{"formula": "underdense amorphous InGaZnO4 of density 5.53 g/cm³", "case": "O atom (bonded to 1 In, 1 Ga and 2 Zn; 3.74 Å from the defect) at interstitial H (charge -1; as H on metal; nearest metals Zn at 1.7 Å, Ga at 1.8 Å, Zn at 2.2 Å, Ga at 2.9 Å and Ga at 3.1 Å)", "xc": "HSE06 on r²SCAN geometries", "remark": "such values missed their lab check; a learned potential made the glass; usually not the lowest form at this charge", "¹⁷O NMR quadrupolar coupling parameter C_Q [MHz]": 2.42}